Calculated properties

With r2SCAN, we obtain for TiPtO₄ in Cmmm a volume of 10.7 Å³ per atom.

With r2SCAN, we obtain for CuFe₅V₃Ge in R3m a crystal density of 7.65 g/cc, an E_compound − E_competing phases of 173 meV/atom, an energy of cohesion of 4.52 eV per atom and a total density of states (TDOS) at EF of 0.78 per eV per atom.

With r2SCAN, we obtain for the hexagonal rhenium diboride(101̄0) surface an E_surf of 3.38 J/m².

With r2SCAN+DMFT at 600 K, paramagnetic, with an assumed rate for phonons, we obtain for Ru₄CuLiO₈ in F4̄3m (double counting: following, bands: r2scan, kelvin: 600) an electrical resistivity at 600 K from dynamical mean-field theory of 488 μΩ-cm.

Calculations on ordered BaAlSn₀.₂₅Si₀.₇₅ in P6̄m2 with r2SCAN+rVV10 yield a total magnetic moment per atom of 0.00 μ_B/atom.

With r2SCAN, we obtain for Ta₅TiB₁₂ in R3̄m a total magnetic moment per atom of 0.00 μ_B/atom.

Calculations on SnAuHf in F4̄3m with r2SCAN yield a crystal density of 12.15 g/cc, an E_compound − E_competing phases of 182 meV/atom, an energy of cohesion of 4.62 eV per atom and a total density of states (TDOS) at EF of 0.62 per eV per atom.

With r2SCAN+rVV10, we obtain for ordered Mg₀.₅Cd₀.₅Se₂ in P2₁/c a ΔEf of -0.73 eV per atom.

With r2SCAN, we obtain for MoMgCa₂H₆ in Fm3̄m a volume of 10.5 Å³ per atom.

Calculations on Re₂Pb₂O₉ in I4̄ with r2SCAN yield a crystal density of 5.97 g/cc, an E_compound − E_competing phases of 17 meV/atom and an energy of cohesion of 5.21 eV per atom.

With r2SCAN, with independent particles, we obtain for NiWB₂ in Pnma a film k at 193 nm of 2.02, a thin-film refractive index (n) at λ = 193 nm of 2.09 and a layer thickness d (OD = 3, λ = 193 nm) of 52 nm.

Calculations on ReNb₂O₃ in P4/mmm with r2SCAN yield a total magnetic moment per atom of 0.00 μ_B/atom.

With AMSET without the carriers' screening of phonons (r2SCAN's bands fitted to HSE06's, with spin-orbit coupling), we obtain for CaSn2N2 in R-3m (temperature: 600, bands: hse06, carriers: holes, doping: 19) a polar optical phonon scattering rate of holes in the pure crystal at 600 K of 206.2 per ps and a p-type Seebeck coefficient S (10¹⁹ cm⁻³, 600 K, AMSET) of 584 μV/K.

Calculations on Ni13VO16 in P4/mmm (double counting: following, bands: r2scan, kelvin: 600, wavelength: 633) with r2SCAN+DMFT at 600 K with no U on the anions, paramagnetic, at long wavelengths yield a long-wavelength refractive index from DMFT of 2.54.

With r2SCAN, from the optical spectrum, we obtain for Ba₂C₆F₃ in P3̄m1 an ωp,intra of 3.80 eV.

With r2SCAN+U, we obtain for Ta3V5O20 in P1 (remark: without LO-TO splitting) a highest Γ-point phonon frequency of 1026 1/cm.